Simulation summary

Within r2SCAN+rVV10, an upper bound, Na2SrSnS4 (Fmm2) is found to have a depth of the polar well of 104.1 meV per atom and a barrier to reversing the polarisation of 104.1 meV per atom.
Within r2SCAN, an upper bound, BaSb2Xe5F22 (Fmmm) is found to have a depth of the polar well of 0.0 meV per atom and a barrier to reversing the polarisation of 0.0 meV per atom.